Ti4Ru3Cu in Pmmm, Hf substituting for Ti (next to 4 Cu and 4 Ru), 1 in 16; r²SCAN; substitutional energy 0.14 eV
Tl2HgSnTe4 in I-42m, (100) surface, 12.6 Å film; GGA-PBEsol; ionization potential 5.02 eV
K2S2O5 in P21/m, H substituting for O (site 1 of 3), 1 in 20; vdW-DF-C09; calculated energy gap between occupied and unoccupied states 0.905 eV
Ruddlesden-Popper ZrBa₂O₄; HSE; calculated largest gap near EF 4.621 eV; calculated energy gap between occupied and unoccupied states 4.621 eV
cubic Au in Im3̄m, substitutional Ge, site fraction 1/32; optB86b-vdW; N(E) within ~0.4 eV of EF 0.293 states/eV per atom
rhombohedral Sb₃AsAg₄Se₈ in R3̄m; PET-OMat-S (machine-learned potential); enthalpy of formation -0.15 eV/atom
trigonal Zn₄CdMg₃O₈ in P3m1, neutral missing Mg atom (site 1 of 3), 48-atom simulation cell, with respect to the elemental phases; SevenNet-0 (machine-learned potential); energy of formation 7.20 eV
VO2 in Cmcm; r²SCAN; N(E) within ~0.4 eV of EF 0.382 states/eV per atom; spin polarisation in the vicinity of the Fermi level 99.89 %; highest spin moment of any atom 1.518 μB
trigonal SnGeSeTe in P3m1, neutral missing Te atom (site 1 of 3), 48-atom simulation cell, with respect to the elemental phases; r²SCAN; energy of formation 2.19 eV
L11 AgPd in R3̄m, neutral Ag-on-Pd antisite, Pd-rich environment, 32 atoms per supercell; r2SCAN+D3(BJ)-ATM+SOC (remark: doubtful: it includes the strain energy of another functional's geometry); energy of formation 0.15 eV
orthorhombic Al₄Au₃IrLa₂ in C222; GGA-PBEsol; N(E) within ~0.4 eV of EF 0.586 states/eV per atom
2H-CuAlO2 in P63/mmc, Cd substituting for Cu, 1 in 8; GGA-PBEsol; net μ_spin per cell 0.938 μB; highest spin moment of any atom 0.171 μB
monoclinic CuCo₂MnN in P2/m, Cd-on-Cu substitution, site fraction 1/6; PBEsol+DMFT; largest long-lived d-shell local moment in the paramagnetic state 3.295 μB; maximum equal-time d-shell moment 3.509 μB
IrCo3Ni2 in P3m1, (11-20) surface, 6.4 Å film; HSE (remark: doubtful: the run may have ended in a false, metastable or unconverged electronic or spin state); highest spin moment of any atom 2.203 μB
B2 CuPd in Pm3̄m; LAK; N(E) within ~0.4 eV of EF 0.997 states/eV per atom
(001) monoclinic AlGaCl₄ surface in P2₁/c, d_slab = 14.1 Å; HSE12; calculated band gap 5.64 eV
(101) tetragonal CoTa₄Si surface in P4/mcc, d_slab = 7.7 Å; HISS (remark: doubtful: it includes the strain energy of another functional's geometry); E_surf 3.13 J/m2
(100) tetragonal MnSc₂Ge₂ surface in P4/mbm, d_slab = 6.5 Å; HSE (remark: not the ground state); WF 3.31 eV
monoclinic Hf₂ScYP₄ in P2/m, neutral N interstitial, 32-atom simulation cell, with respect to the elemental phases; MACE-MPA-0 (machine-learned potential); energy of formation 0.53 eV
monoclinic Sn₂TaHf₂Se₁₀ in C2/m; optB86b-vdW; N(E) within ~0.4 eV of EF 0.224 states/eV per atom
(112̄0) hexagonal GaNiLa surface in P6₃/mmc, d_slab = 4.3 Å; HSE; N(E) within ~0.2 eV of EF 0.696 states/eV per atom
monoclinic Ca₆Sc₂N₂BiSb₃ in C2; GAM; N(E) within ~0.4 eV of EF 0.130 states/eV per atom; energy relative to the composition-weighted average of Ca₃ScNSb₂ and Ca₃ScNBi₂ in their Immm forms 2.508 meV atom⁻¹
rhombohedral Al₃PdZr₂ in R3̄m, vanadium-on-Zr substitution, site fraction 1/8; GGA-PBEsol; N(E) within ~0.4 eV of EF 0.770 states/eV per atom; spin polarisation in the vicinity of the Fermi level -8.45 %; net μ_spin per cell 3.43 μB; highest spin moment of any atom 2.149 μB
BeHg3S4 in I-42m, (100) surface, 5.6 Å film; GGA-PBEsol; E_surf 0.65 J/m2